[r2SCAN] ZrGeSb [P4/nmm, tetragonal], relaxed using the r2SCAN functional: specific Sharvin conductance, (001) plane = 0.209 ×10¹⁵ S/m², specific Sharvin conductance, (100) plane = 0.517 ×10¹⁵ S/m², specific Sharvin conductance, (110) plane = 0.439 ×10¹⁵ S/m², specific Sharvin conductance, (101) plane = 0.477 ×10¹⁵ S/m², specific Sharvin conductance, (111) plane = 0.430 ×10¹⁵ S/m²
[HSE06] BaRh2Ge2 [I4/mmm, tetragonal], relaxed using the r2SCAN functional: specific Sharvin conductance, (001) plane = 0.262 ×10¹⁵ S/m², specific Sharvin conductance, (100) plane = 0.188 ×10¹⁵ S/m², specific Sharvin conductance, (110) plane = 0.193 ×10¹⁵ S/m², specific Sharvin conductance, (101) plane = 0.216 ×10¹⁵ S/m², specific Sharvin conductance, (111) plane = 0.205 ×10¹⁵ S/m²
[r2SCAN + spin-orbit coupling] C15 Al2Y (remark: not checked against measurements): specific Sharvin conductance, (001) plane = 0.421 ×10¹⁵ S/m², specific Sharvin conductance, (110) plane = 0.429 ×10¹⁵ S/m², specific Sharvin conductance, (111) plane = 0.423 ×10¹⁵ S/m², orientation-averaged ballistic conductance per unit area = 0.429 ×10¹⁵ S/m²
[PBEsol] Sc3Cu4Si4 [Immm, orthorhombic], r²SCAN geometry, a < b < c setting: specific Sharvin conductance, (001) plane = 0.192 ×10¹⁵ S/m², specific Sharvin conductance, (100) plane = 0.319 ×10¹⁵ S/m², specific Sharvin conductance, (010) plane = 0.268 ×10¹⁵ S/m², specific Sharvin conductance, (110) plane = 0.324 ×10¹⁵ S/m², specific Sharvin conductance, (101) plane = 0.310 ×10¹⁵ S/m², specific Sharvin conductance, (011) plane = 0.268 ×10¹⁵ S/m²
[HSE06] Y2Pt [Pnma, orthorhombic], r²SCAN geometry, b < a < c setting: specific Sharvin conductance, (001) plane = 0.309 ×10¹⁵ S/m², specific Sharvin conductance, (100) plane = 0.235 ×10¹⁵ S/m², specific Sharvin conductance, (010) plane = 0.436 ×10¹⁵ S/m², specific Sharvin conductance, (110) plane = 0.386 ×10¹⁵ S/m², specific Sharvin conductance, (101) plane = 0.264 ×10¹⁵ S/m², specific Sharvin conductance, (011) plane = 0.407 ×10¹⁵ S/m²
[LAK] Mo2CoB2 [Immm], r2SCAN structure, axes a < b < c: specific Sharvin conductance, (111) plane = 0.747 ×10¹⁵ S/m²
[r2SCAN] LiPt [P-6m2, hexagonal] (remark: not checked against measurements): specific Sharvin conductance, (0001) plane = 0.248 ×10¹⁵ S/m², specific Sharvin conductance, (10-10) plane = 0.900 ×10¹⁵ S/m², specific Sharvin conductance, (11-20) plane = 0.949 ×10¹⁵ S/m², specific Sharvin conductance, (10-11) plane = 0.805 ×10¹⁵ S/m², orientation-averaged ballistic conductance per unit area = 0.772 ×10¹⁵ S/m²
[HSE06] LuPtGa [Pnma, orthorhombic], r²SCAN geometry, b < a < c setting: specific Sharvin conductance, (111) plane = 0.532 ×10¹⁵ S/m²
[r2SCAN + spin-orbit coupling] LuSi (lutetium monosilicide) [Cmcm, orthorhombic] (remark: not checked against measurements): specific Sharvin conductance, (001) plane = 0.764 ×10¹⁵ S/m², specific Sharvin conductance, (100) plane = 0.229 ×10¹⁵ S/m², specific Sharvin conductance, (010) plane = 0.303 ×10¹⁵ S/m², specific Sharvin conductance, (110) plane = 0.246 ×10¹⁵ S/m², specific Sharvin conductance, (101) plane = 0.590 ×10¹⁵ S/m², specific Sharvin conductance, (011) plane = 0.722 ×10¹⁵ S/m²
[TASK] MoPt2 [Immm] (remark: not checked against measurements; the lattice has imaginary phonons at 295 K in one or more functionals): specific Sharvin conductance, (001) plane = 0.616 ×10¹⁵ S/m², specific Sharvin conductance, (100) plane = 1.22 ×10¹⁵ S/m², specific Sharvin conductance, (010) plane = 0.772 ×10¹⁵ S/m², specific Sharvin conductance, (110) plane = 1.09 ×10¹⁵ S/m², specific Sharvin conductance, (101) plane = 1.18 ×10¹⁵ S/m², specific Sharvin conductance, (011) plane = 0.743 ×10¹⁵ S/m²
[r2SCAN] theta-CuGa2 [P4/mmm, tetragonal], relaxed using the r2SCAN functional: specific Sharvin conductance, (001) plane = 0.612 ×10¹⁵ S/m², specific Sharvin conductance, (100) plane = 0.780 ×10¹⁵ S/m², specific Sharvin conductance, (110) plane = 0.812 ×10¹⁵ S/m², specific Sharvin conductance, (101) plane = 0.754 ×10¹⁵ S/m², specific Sharvin conductance, (111) plane = 0.804 ×10¹⁵ S/m²
[r2SCAN] YNiAl [P-62m, hexagonal], relaxed using the r2SCAN functional: specific Sharvin conductance, (0001) plane = 0.773 ×10¹⁵ S/m², specific Sharvin conductance, (10-10) plane = 0.446 ×10¹⁵ S/m², specific Sharvin conductance, (11-20) plane = 0.453 ×10¹⁵ S/m², specific Sharvin conductance, (10-11) plane = 0.734 ×10¹⁵ S/m²
[PBEsol] L12 ScIr3 [Pm-3m], r2SCAN structure: specific Sharvin conductance, (001) plane = 1.23 ×10¹⁵ S/m², specific Sharvin conductance, (110) plane = 1.22 ×10¹⁵ S/m², specific Sharvin conductance, (111) plane = 1.22 ×10¹⁵ S/m²
[LAK] antiperovskite Ti3InC [Pm-3m], r2SCAN structure: specific Sharvin conductance, (001) plane = 0.465 ×10¹⁵ S/m², specific Sharvin conductance, (110) plane = 0.436 ×10¹⁵ S/m², specific Sharvin conductance, (111) plane = 0.436 ×10¹⁵ S/m²
[HSE06] LaRu4Sb12 [Im-3], r2SCAN structure: specific Sharvin conductance, (001) plane = 0.178 ×10¹⁵ S/m², specific Sharvin conductance, (110) plane = 0.185 ×10¹⁵ S/m², specific Sharvin conductance, (111) plane = 0.189 ×10¹⁵ S/m²
[PBEsol] Ca2MgPd2 [Immm, orthorhombic], r²SCAN geometry, a < b < c setting: specific Sharvin conductance, (111) plane = 0.545 ×10¹⁵ S/m²